First-principles data

| Compound | System | Theory | Remark | Adsorption energy before reaction, E(adsorbed) − E(separated) [eV] | Energy of reaction between isolated reactants and isolated products [eV] | Reaction energy ΔE, separated reactants → adsorbed products (before desorption) [eV] | Desorption energy E_des (gaseous product) [eV] |
|---|---|---|---|---|---|---|---|
| Cl/Si(001)-(2×1) with ε∥ = +1.5% | reaction SiH4(g) + Cl* → H* + SiH3Cl(g) (exchange with a surface group; the two bonds swap partners) at a surface Si atom, 2.44 nm² cell | rev-vdW-DF2//r2SCAN+rVV10 | not checked against measurements | -0.13 | 0.03 | 0.03 | 0.00 |